Formula; Symmetry; Case; Functional; Result
MgZn2O3; Cm, monoclinic; uniaxial strain ∥ [010]: +2%; rigid-ion Morse (force field); "strain energy per atom 1.299 meV/atom; uniaxial stress σ (positive in tension) 1.750 GPa"
SnSi4; R3m, rhombohedral; (0001) biaxial strain, ε = +1.5%; r2SCAN; "strain energy per atom 5.792 meV/atom; mean biaxial stress (tension positive) 2.642 GPa"
ScZnInO4; R3m, rhombohedral; (11-20) biaxial strain, ε = +1.5%; PBEsol; "strain energy per atom 3.479 meV/atom; mean biaxial stress (tension positive) 3.126 GPa"
Mg4Ni3; C2/m, monoclinic; (001) biaxial strain, ε = -3%; MACE-MPA-0 (machine-learned potential); "strain energy per atom 4.531 meV/atom; mean biaxial stress (tension positive) -1.218 GPa"
rhombohedral GeTe; -; biaxially strained by +1.5% in the (0001) plane, cell otherwise fixed; PET-OMat-S (machine-learned potential); "strain energy per atom 3.533 meV/atom; mean biaxial stress (tension positive) 1.294 GPa"
alpha-quartz SiO2; P3221; -3.6% uniaxial strain along [0001], other dimensions held; SevenNet-l3i5+D3(BJ) (machine-learned potential); "strain energy per atom 5.763 meV/atom; uniaxial stress σ (positive in tension) -4.231 GPa"
In3GaP4; P-4m2, tetragonal; (001) biaxial strain, ε = +0.8%; MACE-MPA-0+D3(BJ) (machine-learned potential); "strain energy per atom 0.862 meV/atom; mean biaxial stress (tension positive) 0.692 GPa"
zincblende SiGe; F-43m, cubic; [110]–[001] shear strain: +2.25%; PET-OMat-S (machine-learned potential); "strain energy per atom 2.296 meV/atom; shearing stress (τ) 1.488 GPa"
BaYAs; I4/mmm, tetragonal; (110) biaxial strain, ε = +2%; PET-OMAD-S (machine-learned potential); "strain energy per atom 8.626 meV/atom; mean biaxial stress (tension positive) 2.462 GPa"
HfSnO4; Cmmm, orthorhombic; [010]–[001] shear strain: +4.5%; PBE; "strain energy per atom 7.181 meV/atom; shearing stress (τ) 4.020 GPa"
Ca2NBr; R-3m, rhombohedral; (0001) biaxial strain, ε = +1.5%; rev-vdW-DF2; "strain energy per atom 3.995 meV/atom; mean biaxial stress (tension positive) 2.114 GPa"
CsCl-type MnHg; Pm-3m, cubic; (111) biaxial strain, ε = +1.5%; MACE-MPA-0 (machine-learned potential); "strain energy per atom 3.928 meV/atom; mean biaxial stress (tension positive) 2.229 GPa"
W4SSe7; P3m1; +3.6% uniaxial strain along [1-100], other dimensions held; PET-MAD-S 1.6+D3(BJ) (machine-learned potential); "strain energy per atom 15.41 meV/atom; uniaxial stress σ (positive in tension) 6.449 GPa"
Ge6SSe2Te3; C2, monoclinic; (001) biaxial strain, ε = -0.5%; PBE; "strain energy per atom 0.329 meV/atom; mean biaxial stress (tension positive) -0.304 GPa"
WMoO6; P4/n, tetragonal; biaxially strained by +2.4% in the (001) plane, cell otherwise fixed; PET-MAD-S 1.6 (machine-learned potential); "strain energy per atom 7.399 meV/atom; mean biaxial stress (tension positive) 3.037 GPa"
CoNb3S6; P6322, hexagonal; biaxially strained by +3% in the (0001) plane, cell otherwise fixed; SevenNet-0 (machine-learned potential); "strain energy per atom 22.09 meV/atom; mean biaxial stress (tension positive) 6.591 GPa"
Y3InN4; R-3m, rhombohedral; uniaxial strain ∥ [0001]: -0.8%; PBEsol; "strain energy per atom 0.843 meV/atom; uniaxial stress σ (positive in tension) -2.253 GPa"
SnGeSi2O8; Pm; -0.75% biaxial strain in the (100) plane; r2SCAN; "strain energy per atom 1.600 meV/atom; mean biaxial stress (tension positive) -3.430 GPa"
WMoSSe3; Cm; -0.8% biaxial strain in the (100) plane; PET-OMat-S+D3(BJ) (machine-learned potential); "strain energy per atom 1.786 meV/atom; mean biaxial stress (tension positive) -1.863 GPa"
alpha-V2O5; Pmmn; -3.6% biaxial strain in the (001) plane, other dimensions held; PBEsol; "strain energy per atom 37.77 meV/atom; mean biaxial stress (tension positive) -13.51 GPa"
6H-ZnSe; -; uniaxial strain ∥ [1-100]: +1.5%; PET-MAD-S 1.6 (machine-learned potential); "strain energy per atom 1.185 meV/atom; uniaxial stress σ (positive in tension) 1.159 GPa"
CuAu-ordered Ga2PAs; P-4m2; +1% uniaxial strain along [001], other dimensions held; GFN1-xTB (tight binding); "strain energy per atom 0.675 meV/atom; uniaxial stress σ (positive in tension) 0.926 GPa"
Ag6AlSb; Pmm2; +2% uniaxial strain along [010]; PET-OMAD-S (machine-learned potential); "strain energy per atom 1.012 meV/atom; uniaxial stress σ (positive in tension) 0.822 GPa"
Ge7Si; Pmm2, orthorhombic; (100) biaxial strain, ε = -3%; PET-MAD-S 1.6 (machine-learned potential); "strain energy per atom 18.19 meV/atom; mean biaxial stress (tension positive) -4.471 GPa"